Computed values

crystal & case & theory & remark & ¹¹⁵In isotropic hyperfine constant [MHz] & anisotropic ¹¹⁵In hyperfine interaction constant b (A∥ = a + 2b) [MHz] \\
\hline
bixbyite In$_{2}$O$_{3}$ & $\mathrm{Co_{In}}$ center, charge 0, spin 2, on the In site with 6 O at a mean 2.18 Å, about S6 symmetry, nucleus: In with 6 O at 2.17 to 2.19 Å, 5.07 Å from the atom with the most spin, mean of 6 alike & r²SCAN on HSE06 geometries & the isotropic part lacks core polarization & -1.17 & 0.10 \\